Simulation summary

Calculations on the reaction Ti(N(CH3)2)2N* → Ti(N(CH3)2)2* + N* on N/Ti-terminated TiN(100) with rev-vdW-DF2 (remark: the program warned about an electronic state) yield a length of the breaking Ti-N bond in the transition state of 3.05 Å, a ν$_{imag}$ of the transition state (magnitude, slab frozen) of 86 1/cm, a net charge on the adsorbate at the saddle point (Bader partitioning) of -0.69 e and an E$_{ZPE}$(TS) − E$_{ZPE}$(IS) of -0.04 eV.